Calculated properties

A tungsten interstitial defect in α-gallium nitride (charge +2, spin 1, about Cs symmetry, nucleus: Ga with 4 N at 1.91 to 2.00 Å, 2.86 Å from the atom with the most spin) was studied in r²SCAN on HSE06 geometries (remark: the sign means little, as η is near 1), where its CQ(⁶⁹Ga) equals -22.9 MHz.